formula, space group, case, method, remark, result
fluorite-type nickel disilicide, -, Ti-on-Ni substitution, PBEsol, not checked against measurements, relaxation volume 10.7 Å^3; rate of change of formation energy with (001) in-plane biaxial tensile strain -61 meV/%; strain derivative of the defect formation energy under uniaxial tension along [100] -18 meV/%
third transition state in the aqueous cleavage of the Si-N bond of Si(OSiH3)3-NHSiH3 (a cluster model of silicon oxynitride) by water (helped by H3PO4), -, "3 further explicit waters, etchant at 1 mol/L, associative path; at this point: Si-N breaks", ωB97M-V/SMD//B3LYP-D4, -, WBI of the Si–N bond to the leaving group 0.19; IAO atomic charge at the Si centre 1.89 e; net atomic charge of the leaving N from IAO population analysis -0.97 e
low-cristobalite SiO2(101) with 4.9 single silanol groups per square nanometre, -, "reaction O-Hf(C5H5)(NMe2)2* + H2 → O-HfH(C5H5)(NMe2)* + HNMe2 (co-reactant's ligand exchange; following O-H* + HfCp(NMe2)3 → O-Hf(C5H5)(NMe2)2* + HNMe2; the grafted Hf is bonded to one O of the surface), periodic surface cell, 1.63 nm²", transition-state theory on r²SCAN+rVV10, this method missed its lab check on barriers; a lower path may exist, log10 of the reaction rate per free site in s⁻¹ from the gas at 1 Torr and 100 °C -10.2; log10 of the reaction rate per free site in s⁻¹ from the gas at 1 Torr and 200 °C -7.2; log10 of the reaction rate per free site in s⁻¹ from the gas at 1 Torr and 300 °C -5.3; log10 of the reaction rate per free site in s⁻¹ from the gas at 1 Torr and 400 °C -3.9
β-gallia, No. 12, "H-vacancy pair (H_i–V_O), defect charge +1, O site with CN = 3, host d(O–Ga) = 1.84–1.94 Å", r2SCAN, such values missed their lab check; the H fills the vacancy, "initial-state ΔBE(O 1s) vs. defect-free crystal (single atom at r = 2.6 Å from defect center) 0.82 eV; initial-state O 1s core-level binding energy shift relative to the pristine crystal, averaged over 2 atoms at 2.8 Å from the defect center (lower value of 2 inequivalent site types at that distance) 0.52 eV; initial-state O 1s core-level binding energy shift relative to the pristine crystal for an atom 2.8 Å from the defect center (higher value of 2 inequivalent site types at that distance) 0.58 eV; initial-state O 1s core-level binding energy shift relative to the pristine crystal, averaged over 2 atoms at 2.9 Å from the defect center (lower value of 2 inequivalent site types at that distance) 0.31 eV; initial-state O 1s core-level binding energy shift relative to the pristine crystal for an atom 2.9 Å from the defect center (higher value of 2 inequivalent site types at that distance) 0.58 eV; initial-state O 1s core-level binding energy shift relative to the pristine crystal, averaged over 2 atoms at 3.0 Å from the defect center (lower value of 2 inequivalent site types at that distance) 0.30 eV"
clean W(110) surface, -, "MoCl5 adsorbed on a full inhibitor layer of 3-hexyne (bound by hexyne → C6H9* + ½ H2; 3.4 per nm²), 1.48 nm² periodic slab, gas held at 10 Pa", transition-state theory on optB88-vdW//r²SCAN+rVV10, "not checked against measurements; each molecule is taken to wait as the bound ion; the adsorbed precursor is ionized, so this holds only at about one per cell; with estimated vibrations", "log10 θeq of the intact molecule at 400 °C, neglecting reactions -2.9"
α-beryllia, -, Mo interstitial defect, DD-RSH-CAM, a lower state may be missing; less sure for a partly filled d or f shell; an unsure finite-size correction; the carriers may be the host's own; a charge may not be stable; the host's gap may be too wide; the guest may have taken a host atom's site; this method missed its lab check, charge-state transition level (6+/5+) referenced to the VBM 0.40 eV; charge-state transition level (6+/5+) under the CBM 11.27 eV
"hydroxylated α-Al2O3(0001), with 15.3 bridging OH per nm²", -, "gain peak (mostly the antisymmetric C-H stretch of CH3 bonded to Si; the higher in wavenumber of 2 such) in the infrared difference spectrum (after less before, reacting groups only, field normal to the surface, 20 cm-1 line width) of the step O-H* + SiMe2(NMe2)2 → O-SiMe2(NMe2)* + HNMe2, 1.4 nm² cell", r²SCAN+rVV10, such values missed their lab check in r2SCAN+rVV10; the product may have lower forms, ν̃_harm 3109 cm-1
the aqueous cleavage of the Si-N bond of Si(OH)3-NHSiF3 (a cluster model of silicon nitride) by OH⁻, -, "3 further explicit waters, etchant at 1 mol/L, associative path", LC-ωPBE-D3(BJ)/SMD//B3LYP-D4, this method missed its lab check; the change with temperature is unreliable; a lower path may exist; ωB97M-V's Si-N barriers are far below those from measured etch rates, log10 of the Eyring rate constant per bond (s⁻¹) at 80 °C and 1 M etchant 0.3
adsorbed Al(C2H5)3 on Al-terminated θ-CuAl2(001), -, -, detailed balance with unit sticking on rev-vdW-DF2, this method missed its lab check on binding energies, log10(k_des/s⁻¹) at 200 °C 5.5; log10(k_des/s⁻¹) at 300 °C 7.7; log10(k_des/s⁻¹) at 400 °C 9.1
wurtzite ZnO, P63mc, K on Zn's site, HSE06, the host's gap may be too narrow; not checked against measurements, charge-state transition level (0/1−) referenced to the VBM 0.28 eV; charge-state transition level (0/1−) under the CBM 2.27 eV
gas-phase reaction TiCpH(NMe2)2 → TiCp(NMe2) + HNMe2, -, -, PBE0-D3(BJ), -, "absolute wavenumber of the transition state's imaginary normal mode 1338 cm-1; interatomic distance between titanium and hydrogen in the transition state, for the bond that breaks 1.796 angstrom; interatomic distance between titanium and nitrogen in the transition state, for the bond that breaks 2.016 angstrom; dTS(N-H), forming bond 1.350 angstrom"
amorphous InGaZnO4 of low density (5.53 g/cm³), -, "O atom (bonded to 1 In and 2 Ga at 1.83 to 2.08 Å), defect-free, quenched sample 4", LAK on r²SCAN geometries, such values missed their lab check; a learned potential made the glass, C_Q(¹⁷O) 5.10 MHz
CH2NH adsorbed on Ru(0001), -, -, r²SCAN+rVV10//rev-vdW-DF2, the same calculation in rev-vdW-DF2 missed its lab check, "adsorption energy ΔE_ads (exothermic negative) -2.14 eV; formation energy relative to CH4(g), NH3(g) and H2(g) 0.55 eV"
a (111) superlattice of rock-salt MgO and BeO, -, "1 and 1 cation planes in turn, stress-free, space group R32, pseudocubic axes a ≤ b ≤ c", LDA, "not checked against measurements; the rock-salt cell is probably only metastable; the structure is a saddle, not a minimum", a-axis lattice constant 3.929 angstrom; b-axis length 3.929 angstrom; c 3.929 angstrom; V/Z 15.16 Å^3; greatest deviation of any interaxial angle from 90° 0.5 °
isolated system of one neutral hydrogen atom and one neutral magnesium atom, -, "ΔE = E_pair − ΣE_atom, lowest electronic state identified", scalar-relativistic MP2, not checked against measurements, interaction energy ΔE_int at 1.2 Å 1.068 eV; interaction energy ΔE_int at 1.3 Å 0.022 eV; interaction energy ΔE_int at 1.4 Å -0.641 eV
gallium(III) nitride, -, "Ba-on-Ga substitution, q = -1, without phonon-carrier scattering, orientational average", r²SCAN + T-matrix and Boltzmann transport, this method missed its lab check on dopants that give free carriers; the defect's scattering is probably a little low, lattice thermal conductivity at room temperature for a defect concentration of 1 × 10¹⁷ cm⁻³ 238 W m⁻¹ K⁻¹; κ_lat(300 K) at a defect concentration of 1×10¹⁸ cm⁻³ 225 W m⁻¹ K⁻¹; lattice heat conductivity for 1 × 10¹⁹ defects per cubic centimeter at room temperature 175 W m⁻¹ K⁻¹; lattice heat conductivity for 1 × 10²⁰ defects per cubic centimetre at room temperature 80.4 W m⁻¹ K⁻¹
4H-carborundum, No. 186, "N interstitial defect, ground-state structure at each charge state q", r2SCAN, not checked against measurements, "lowest principal value of the force dipole tensor at defect charge q = +1, Fermi level at the top of the valence band (positive when it dilates the crystal) 7.5 eV; P2 (principal elastic dipole components ordered P1 ≤ P2 ≤ P3, positive = expansive), q = +1, EF = E_VBM 9.7 eV; elastic dipole tensor, max. principal value (q = +1, EF at VBM, > 0 for expansion) 27.8 eV"
monoclinic HfO2(010) between W(110) electrodes, -, W atom (bonded to 10 W at 2.64 to 3.26 Å and 2 Hf at 3.27 to 3.60 Å; in the electrode's outer plane) in a stack, r2SCAN, one small model of the interface, ground-state Bader charge of W -0.23 e
amorphous Ga-Zn oxide (Ga:Zn = 1:1), -, "Zn atom (bonded to 5 O; 3.70 Å from the defect) at an O vacancy holding one H (charge -1; as H on metal; the missing O was bonded to 1 Ga and 3 Zn; nearest metals Ga at 1.5 Å, Zn at 1.7 Å, Zn at 1.8 Å, Zn at 2.0 Å and Ga at 3.3 Å)", r2SCAN, "not checked against measurements; a learned potential made the glass; metals trap two of the electrons, and in HSE06 such forms are almost never as stable as charge +1; without the cell's charged background, about 0.2 eV higher per unit of positive charge; with the core hole its sign may differ", "initial-state ΔBE(Zn 1s) vs. the Zn mean in the defect-free film 0.25 eV; initial-state contribution to the Zn 1s binding energy shift, referenced to the same atom with no defect present 0.04 eV"
ruthenium monoaluminide, No. 221, "stretched along [100] with all other stress components relaxed to a constant 8 GPa hydrostatic pressure, stress and strain in excess of their hydrostatic values", r2SCAN, -, deformation enthalpy at 15% elongation 181.5 meV atom⁻¹; deformation enthalpy at 16.3% elongation 209.9 meV atom⁻¹; deformation enthalpy at 17.5% elongation 234.5 meV atom⁻¹; deformation enthalpy at 18.1% elongation 247.1 meV atom⁻¹; deformation enthalpy at 18.8% elongation 259.4 meV atom⁻¹; deformation enthalpy at 20% elongation 282.6 meV atom⁻¹
BF on B/Mo(321) at an B precoverage of 23.4 atoms/nm², -, cell cross-section 1.11 nm^2, r²SCAN+rVV10//rev-vdW-DF2, the same calculation in rev-vdW-DF2 missed its lab check on clean surfaces; the layer has a lower arrangement that the search missed, "formation energy relative to BH3(g), HF(g) and H2(g) -2.58 eV; change in adsorption energy relative to the clean surface (positive = weaker binding) 0.34 eV"
fluorine interstitial (F_i) in amorphous Ga-Zn oxide with Ga:Zn = 1:5, -, "at a site where it rests at charge -1 as a fluoride ion, with F bonded to Zn at 2.09 Å, Zn at 2.20 Å, Zn at 2.31 Å, Zn at 2.42 Å, Fermi level at the conduction band minimum, against ½F2", HISS, a learned potential made the glass; not checked against measurements; one site in one model, ΔEf (charge -1) -4.29 eV
"La-Nb co-doped Pbcn HfO2 (3.12 cat.% La, 3.12 cat.% Nb)", -, "cell and ions relaxed to zero stress, single Hf30LaNbO64 SQS cell", LDA, not checked against measurements, ΔE vs. Pca2_1 109.5 meV per formula unit
diamond cubic Si, Fd-3m, "Ge on Si's site next to interstitial C, charge -1, Cs symmetry, local vibrational mode: the 2nd highest of 2", HSE06 at r²SCAN's lattice, -, "ω_harm (64-site cell, 1 k-point) 872 cm-1"
gas-phase reaction Hf(OMe)3(OiPr) → HfH(OMe)3 + Me2CO, -, -, ωB97M(2)//PBE0-D3(BJ), not checked against measurements; the saddle lies below the separated products, Δ‡H at 298 K (one step) 181.7 kJ/mol
cobalt metal, No. 225, "isolated 0.73 nm thick (110) slab, 6 ML, T = 300 K, I ∥ [1-10]", PBEsol, not checked against measurements, ballistic Landauer conductance per unit width at μ − EF = -0.2 eV 13.8 G₀/nm; ballistic Landauer conductance per unit width at μ − EF = -0.1 eV 13.5 G₀/nm; ballistic Landauer conductance per unit width at μ − EF = +0.1 eV 12.3 G₀/nm; ballistic Landauer conductance per unit width at μ − EF = +0.2 eV 12.9 G₀/nm
an isolated pair of neutral Na and Mn atoms, -, "lowest electronic state found, spin-unrestricted", scalar-relativistic r²SCAN, "spin-contaminated, so the true ground state's may differ", number of spin-up minus spin-down electrons with the atoms 1.4 Å apart 4; number of spin-up minus spin-down electrons with the atoms 1.5 Å apart 4; number of spin-up minus spin-down electrons with the atoms 1.6 Å apart 4; number of spin-up minus spin-down electrons with the atoms 1.8 Å apart 4; number of spin-up minus spin-down electrons with the atoms 2 Å apart 4; number of spin-up minus spin-down electrons with the atoms 2.2 Å apart 4
"amorphous Si3N4 film surface with NH2 and NH site densities of 4.3 and 4.3 nm⁻², respectively", -, "MoCl5 adsorbed on a full inhibitor layer of octylphosphonic acid (bound by OctPO3H2 + NH2* → PC8H18O3* + NH3; 4.3 per nm²), less one molecule per cell,, simulation cell cross-section 1.16 nm²", optB88-vdW//r²SCAN+rVV10, not checked against measurements; one patch of a glass that a learned potential made; the reference layer relaxed to a lower form; the slab has a lower form, E_ads of the molecule (negative = bound) -0.71 eV
HF-induced splitting of B(OH)2-OB(OH)2 (B2O3 model cluster) at its B–O bond under aqueous conditions, -, "explicit solvation by 3 further H2O, 1 mol dm⁻³ etchant, by an associative mechanism", B3LYP-D4/C-PCM, this method missed its lab check, G(top) − G(bottom) at 25 °C for the two points that set the ωB97M-V barrier 46.7 kJ/mol
(121) twin boundary in C54 TiSi2, -, cell setting with a < b < c, r2SCAN, not checked against measurements, separation energy 2.51 J/m²
short-circuited SrRuO3/BaTiO3/SrRuO3 (001) capacitor with a tetragonal P4mm film and SrO-terminated electrodes, -, "25 cation planes thick, ending in TiO2, cubic perovskite SrRuO3 strained to fit the film, abrupt single-domain model, planes counted from the interface that the polarization points away from", r²SCAN+rVV10, not checked against measurements, average Bader charge of the cations in cation plane 13 2.30 e; average Bader charge of the cations in cation plane 14 1.56 e; average Bader charge of the cations in cation plane 15 2.30 e; average Bader charge of the cations in cation plane 16 1.56 e; average Bader charge of the cations in cation plane 17 2.30 e; average Bader charge of the cations in cation plane 18 1.56 e
wurtzite AlN with Mg on 16.7% of the cation sites and Zr on 16.7% of the cation sites, -, "(0001) film at -2% biaxial strain, one quasi-random Al32Mg8Zr8N48 cell", r2SCAN, not checked against measurements, a-axis lattice constant 3.182 angstrom; lattice parameter c 5.147 angstrom